DFT results

Crystal  Symmetry  System  Theory  Remark  Result  lab value
YLuTaNbO8  P2  -  DFT (r2SCAN)  -  directionally averaged hole effective mass (harmonic mean) 1.792 m₀; ΔH_mix relative to Lu2TaNbO8 (P2) and Y2TaNbO8 (P2) 0.747 meV per atom  -
orthorhombic Sn3VO8  Immm, orthorhombic  -  DFT (PBEsol)  doubtful  directionally averaged hole effective mass (harmonic mean) 2.054 m₀  -
rhombohedral CdPSe3  R-3, rhombohedral  -  DFT (LDA)  -  directionally averaged hole effective mass (harmonic mean) 0.914 m₀  -
rhombohedral Bi2Te3  R-3m, rhombohedral  -  PBE+D3  doubtful: the gap is so narrow that the bands may be inverted  directionally averaged hole effective mass (harmonic mean) 0.078 m₀  hole mass = 0.21 m_e (300 K)
Ba3TiMoO8  R3m  -  DFT (PBE)  doubtful  directionally averaged hole effective mass (harmonic mean) 5.844 m₀  -
monoclinic MoHfGaAlO8  Cm, monoclinic  -  WC  doubtful  directionally averaged hole effective mass (harmonic mean) 6.049 m₀  -
monoclinic NiPbI4  C2/m, monoclinic  atomically thin sheet, 1 layer  DFT (LDA)  -  directionally averaged hole effective mass (harmonic mean) 0.710 m₀; largest local magnetic moment (spin contribution) 1.185 μB  -
monoclinic SnGeBi4Te8  C2/m, monoclinic  atomically thin sheet, 1 layer  rev-vdW-DF2  -  directionally averaged hole effective mass (harmonic mean) 0.636 m₀  -
monoclinic AgLiCO3  P21, monoclinic  -  DFT (r2SCAN)  doubtful  directionally averaged hole effective mass (harmonic mean) 2.142 m₀  -
monoclinic Ga2In2AlP3As2  Cm, monoclinic  -  DFT (r2SCAN)  -  directionally averaged hole effective mass (harmonic mean) 0.191 m₀  -
triclinic SnHf3Ca4O12  P-1, triclinic  -  DFT (LDA)  -  directionally averaged hole effective mass (harmonic mean) 0.979 m₀; ΔH_mix relative to CaSnO3 (Pnma) and CaHfO3 (Pnma) -3.681 meV per atom  -
monoclinic NbLiO3  C2/m, monoclinic  -  DFT (r2SCAN)  doubtful  directionally averaged hole effective mass (harmonic mean) 1.461 m₀  -
HfZrGeSi3N8  Pm  -  r²SCAN+D3(BJ)  doubtful  directionally averaged hole effective mass (harmonic mean) 1.436 m₀  -
tetragonal SnHfGe2O8  I-4, tetragonal  -  DFT (PBE)  doubtful  directionally averaged hole effective mass (harmonic mean) 1.204 m₀  -
tetragonal CdTeMoO6  P-421m, tetragonal  atomically thin sheet, 1 layer  r²SCAN+D3(BJ)  -  directionally averaged hole effective mass (harmonic mean) 3.568 m₀  -
monoclinic ordered SnS1.25Se0.75  Cm, monoclinic  -  optB88-vdW  -  directionally averaged hole effective mass (harmonic mean) 0.772 m₀  -
In4TeSeS2  Cm  -  PBE+D3(BJ)  -  directionally averaged hole effective mass (harmonic mean) 0.193 m₀  -
Ti2Pt2GeSi  R3m  -  DFT (LDA)  -  directionally averaged hole effective mass (harmonic mean) 0.704 m₀  -
triclinic Cd6S5Se  P1, triclinic  -  DFT (LDA)  -  directionally averaged hole effective mass (harmonic mean) 0.275 m₀  -
Sr3SnHfTiO9  Amm2  -  DFT (PBE)  -  directionally averaged hole effective mass (harmonic mean) 1.318 m₀  -
monoclinic Al3GaPBi2Sb  Cm, monoclinic  -  DFT (PBEsol)  doubtful: the gap is so narrow that the bands may be inverted  directionally averaged hole effective mass (harmonic mean) 0.062 m₀  -
La3Y3Ta2O14  Pm  -  DFT (PBEsol)  -  directionally averaged hole effective mass (harmonic mean) 1.883 m₀  -
rhombohedral ordered Li2S0.5Se0.5  R-3m, rhombohedral  -  PBE+D4  -  directionally averaged hole effective mass (harmonic mean) 0.625 m₀; arithmetic mean of the Voigt and Reuss shear moduli 30.47 GPa; E_Hill 72.21 GPa; single-crystal elastic constant C11 78.59 GPa; single-crystal elastic constant C12 18.35 GPa  -
monoclinic PtSnS2Se2  P2/m, monoclinic  -  DFT (LDA)  doubtful: the gap is so narrow that the bands may be inverted  directionally averaged hole effective mass (harmonic mean) 0.238 m₀  -
monoclinic GaAlSc4N6  C2/m, monoclinic  -  DFT (PBEsol)  -  directionally averaged hole effective mass (harmonic mean) 0.432 m₀; arithmetic mean of the Voigt and Reuss shear moduli 142.9 GPa; E_Hill 351.6 GPa; Γ-point frequency of the computational cell's topmost phonon branch 659.9 cm-1; ΔH_mix relative to Sc2AlN3 (Immm) and Sc2GaN3 (Immm) -1.024 meV per atom; νH 0.230  -
TiSn3S4Se4  R3m  -  DFT (r2SCAN)  -  directionally averaged hole effective mass (harmonic mean) 0.707 m₀  -
monoclinic ReRbN2F2  C2/c, monoclinic  -  revTPSS  doubtful  directionally averaged hole effective mass (harmonic mean) 0.520 m₀  -
orthorhombic AlSc2YN4  Cmmm, orthorhombic  -  TPSS  doubtful: the gap is so narrow that the bands may be inverted  directionally averaged hole effective mass (harmonic mean) 0.359 m₀  -
orthorhombic CdZn3S3Se  Amm2, orthorhombic  -  PBE+D3  -  directionally averaged hole effective mass (harmonic mean) 0.337 m₀; Γ-point frequency of the computational cell's topmost phonon branch 311.4 cm-1  -
rhombohedral CuAgLi4Sb2  R3m, rhombohedral  -  DFT (PBEsol)  -  directionally averaged hole effective mass (harmonic mean) 0.101 m₀  -
trigonal ordered Na0.5Li0.5S  P3m1, trigonal  -  PBE+D3(BJ)  -  directionally averaged hole effective mass (harmonic mean) 1.562 m₀  -
tetragonal Al3ScY2La2O12  P-4, tetragonal  -  DFT (PBEsol)  -  directionally averaged hole effective mass (harmonic mean) 1.087 m₀  -